Calculated properties

r²SCAN+rVV10 predicts that AgSrTeF (space group No. 129) has a computed Kane energy E_P of the lowest direct interband transition of 3.52 eV.